Crystal, Method, Remark, Result
SnP3/Ge(001), r2SCAN, -, interface energy 0.61 J/m²
As2Se3(010)/LaYO3(001), r2SCAN+rVV10, -, work of separation 0.66 J/m²; shortest distance across 1.76 Å; interface dipole 0.46 eV
Y0.9Zn0.1O1.45–GaN interface, r2SCAN with hybrid band edges, a learned potential made the glass; this method failed a lab check: barrier for electrons, electron barrier 1.242 eV
"TiSi/Si(110), with Ga segregation", r2SCAN, -, interface energy 1.25 J/m²
P63/m Ba4Ta2O9(10-10) on P3121 Te(10-10), r2SCAN+rVV10, -, work of separation 0.31 J/m²; shortest distance across 1.96 Å; interface dipole -1.07 eV
NiGe/ZnO(10-10), r2SCAN with HSE06 band edges, this method failed its lab check, electron barrier -0.01 eV; hole barrier 2.51 eV
TaB(001)/cubic ZrO2(111), r2SCAN+rVV10, this method failed a lab check: work of separation, work of separation 1.73 J/m²
Nb3Se4(10-10)/Sr2PdO3(001), r2SCAN+rVV10, -, shortest distance across 1.93 Å; interface dipole 1.39 eV
GaAs0.0625P0.9375/Al0.125Ga0.875As0.4375P0.5625 on AlP(001), HSE06 + SOC, -, electron barrier from the first layer into the second -0.025 eV; hole barrier from the first layer into the second -0.201 eV; computed first layer's gap 2.148 eV; computed second layer's gap 1.922 eV
LaS/Ge(001), r2SCAN, -, interface energy 0.53 J/m²
trigonal SiO2(01-11)/Mg2Sn(110) stack, r2SCAN+rVV10 with HSE06 band edges, -, valence offset (film less substrate) -5.54 eV; conduction offset (film less substrate) 2.28 eV
Ca3Ti on amorphous Al2O3, r2SCAN, a learned potential made the glass; this method failed a lab check: effective work function on HfO₂, effective work function 3.188 eV